{"formula": "Hf2ZrSnSe8", "sg": "P2/m", "case": "neutral Sn-on-Hf antisite defect (site 2 of 2), 24-atom host supercell", "xc": "HLE17", "N(E) within ~0.4 eV of EF [states/eV per atom]": 0.282}
{"formula": "TaPd2", "sg": "Immm", "case": "(1 0 0)-oriented surface, 5.7 Å thick film", "xc": "PET-MAD-S 1.6 (machine-learned potential)", "surface energy per unit area [J/m²]": 2.38}
{"formula": "ordered Mg0.5Zn0.5SiP2", "sg": "I-4", "case": "substitutional Au on the Zn site, substitution level 1/5", "xc": "r²SCAN", "total spin magnetic moment of the cell [μ_B]": 1, "highest spin moment of any atom [μ_B]": 0.162}
{"formula": "O3-NaCoO2", "case": "(11-20)-oriented surface, 4.3 Å thick film", "xc": "HSE", "remark": "doubtful", "electron affinity χ [eV]": 2.90}
{"formula": "IrIn3", "sg": "Pnma", "case": "(0 1 0)-oriented surface, 8.3 Å thick film", "xc": "r²SCAN", "remark": "doubtful: it includes the strain energy of another functional's geometry", "surface energy per unit area [J/m²]": 0.90}
{"formula": "HfSn4SSe9", "case": "freestanding sheet", "xc": "HSE", "calculated largest spacing between adjacent energy levels near the Fermi level [eV]": 1.024, "calculated E_gap (HOMO-LUMO) [eV]": 1.024}
{"formula": "Ta4CrW3N4", "sg": "I4mm", "xc": "r²SCAN", "transverse elastic wave velocity in the polycrystal [km/s]": 3.476, "Debye temperature from elastic constants [K]": 501.1}
{"formula": "GeAs2", "sg": "Pbam", "xc": "r2SCAN+D3(BJ)", "volume per atom [Å³/atom]": 23.8}
{"formula": "RbAlSbH", "sg": "R3m", "xc": "GGA-PBEsol", "formation energy from the elements [eV/atom]": -0.33}
{"formula": "CoNb2Se6", "sg": "C2/m", "xc": "rev-vdW-DF2", "formation energy from the elements [eV/atom]": -0.65}
{"formula": "Ba2PbB6O12", "sg": "R-3", "case": "La substituting for Ba, 1 in 4", "xc": "GGA-PBEsol", "calculated largest spacing between adjacent energy levels near the Fermi level [eV]": 3.561, "calculated E_gap (HOMO-LUMO) [eV]": 0.000}
{"formula": "Ta2Fe3Co", "case": "(10-10) film, about 12 Å thick (on the ordered crystal's own axes)", "xc": "r²SCAN", "calculated bandgap energy [eV]": 0.00}
{"formula": "cubic ZnTe", "case": "substitutional S on the Te site, 3.7% S-doped", "xc": "HSE", "cell length a [Å]": 6.120, "⟨d⟩ from the doped site to its 4 NNs [Å]": 2.432, "change in average atomic volume [%]": -1.234}
{"formula": "CoCuSn4", "case": "(11-20)-cut slab, ~9 Å thick ({110} of the parent cubic lattice), outermost Sn replaced by In", "xc": "r²SCAN", "work function [eV]": 4.31}
{"formula": "Y2SSe2", "sg": "Immm", "xc": "mBEEF", "calculated bandgap energy [eV]": 1.77}
{"formula": "LaScPd6", "sg": "P4/mmm", "xc": "GGA-PBEsol", "N(E) within ~0.4 eV of EF [states/eV per atom]": 0.539}